First-principles data

We ran r²SCAN on TlLaP2Se6 (P21/c) and found that its density is 5.25 g/cm³, its energy above competing phases is -39 meV/atom and its cohesive energy is 3.63 eV/atom.